Computed values

crystal & symmetry & system & measured & theory & remark & theoretical band gap [eV] \\
\hline
Ni5As2(110) surface & No. 72 & 10.3 Å thick film & - & BEEF-vdW & - & 0.00 \\
ScZr3In3 & P63/m & (0001) surface, 12.2 Å film & - & hybrid DFT (HSE06) & - & 0.00 \\
Hf4SbAsP2 & P-6m2 & (11-20) surface, 3.7 Å film & - & DFT (PBEsol) & - & 0.00 \\
WSiC2 & R3m & (11-20) surface, 6.2 Å film & - & DFT-LDA & doubtful: the gap is so narrow that the bands may be crossed or inverted & 0.10 \\
RhSbO4 & P21/c & - & - & r2SCAN+rVV10 & - & 0.91 \\
SrAl2TiO6(010) surface & No. 15 & 11.0 Å thick film & - & AM05 & - & 2.59 \\
Ti2CoIn & C2/m & (100) surface, 12.3 Å film & - & WC & - & 0.00 \\
LiSeAsS(010) surface & No. 8 & 7.9 Å thick film & - & hybrid DFT (HSE06) & - & 1.23 \\
BiAsS3 & No. 62 & - & - & DFT (r2SCAN) & - & 1.04 \\
La2Ni2Ga(010) surface & No. 15 & 8.2 Å thick film & - & hybrid DFT (HSE06) & - & 0.00 \\
ordered In0.2Ga0.8As & No. 8 & - & In0.2Ga0.8As (alloy, F-43m): band gap 1.13 eV (film, 300 K, direct, epitaxial single crystal on (100) GaAs, n = 1e17 to 1e18 cm-3, electroreflectance) & hybrid DFT (HSE06) & - & 0.98 \\
Ca2Fe2P2CN & No. 74 & - & - & rev-vdW-DF2 & - & 0.00 \\
Ta2MoCN2 & No. 6 & - & - & HSE12s & - & 0.00 \\
Tl2HgSiSe4(001) surface & No. 121 & 13.4 Å thick film & - & DFT-LDA & - & 0.00 \\
SrLa4Ag5 & No. 123 & - & - & HISS & - & 0.00 \\
cesium plutonyl chloride (Cs2PuO2Cl4) & No. 12 & (001) face, 11.8 Å thick film & - & hybrid DFT (HSE06) & - & 2.90 \\
cadmium germanium nitride (CdGeN2) & No. 122 & (110) face, 3.5 Å thick film & - & vdW-DF-C09 & - & 1.32 \\
La3Pt2NiZnSn2 & Amm2 & (010) surface, 12.9 Å film & - & hybrid DFT (HSE06) & - & 0.00 \\
InGa4Bi & P6/mmm & (11-20) surface, 9.5 Å film & - & DFT (PBEsol) & - & 0.00 \\
K3ReH6 & Fm-3m & (110) surface, 9.0 Å film & - & PBEsol+SOC & doubtful & 0.00 \\
Au5Al & - & (10-10)-oriented slab, ~13 Å thick ({11-20} of the parent hexagonal lattice) & - & HISS & - & 0.00 \\
SrV3O8 & C2/m & (100) surface, 8.6 Å film & - & hybrid DFT (HSE06) & - & 2.40 \\
nickel phosphorus triselenide (NiPSe3) & No. 148 & two-dimensional crystal, 2 layers thick & bulk NiPSe3 (C2/m): optical gap 1.2 eV & r2SCAN+D3(BJ) & not the ground state & 0.48 \\
Cu2HgSiSSe3(010) surface & No. 8 & 8.0 Å thick film & - & DFT (PBEsol) & - & 1.10 \\
Zr2NbTe6 & No. 12 & - & - & DFT (r2SCAN) & - & 0.00 \\
Li2PbGeSe4 & I-42m & - & - & revTPSS & - & 1.72 \\
TiV2Mn(100) surface & No. 71 & 7.3 Å thick film & - & DFT (PBEsol) & - & 0.00 \\
L21 TaNi2Ga(110) surface & - & 6.3 Å thick film & - & hybrid DFT (HSE06) & - & 0.00 \\
TiNbVIr(110) surface & No. 216 & 8.7 Å thick film & - & hybrid DFT (HSE06) & - & 0.00 \\
Nb3ReSe8 & No. 8 & two-dimensional crystal, 2 layers thick & - & DFT (r2SCAN) & - & 0.00 \\
SrAg2SbAs & No. 129 & - & - & HISS & - & 0.00 \\
Ca2AuGe2 & C2/m & - & - & vdW-DF3-opt1 & - & 0.00 \\